Simulation summary

Ru(0001) surface step (CH₃)₃CNH₂(a) → CH₃C(CH₂)(CH₃)NH₂(a) + H(a) (1.9 MeCp/nm² preadsorbed), surface cell area 1.59 nm²
functional: optB88-vdW//rev-vdW-DF2
remark: the same calculation in rev-vdW-DF2 missed its lab check on clean surfaces' barriers
activation energy (E_a) relative to the adsorbed reactant state: 0.82 eV